DFT results

Compound & Space group & Theory & Result \\
\hline
SrYPt2 & Amm2 & r²SCAN & electron-phonon coupling constant λ 0.206; electrons' mean free path at 300 K 12.42 nm \\
LaSc5Al4 & P4/mmm & GGA-PBEsol & formation energy -0.37 eV/atom \\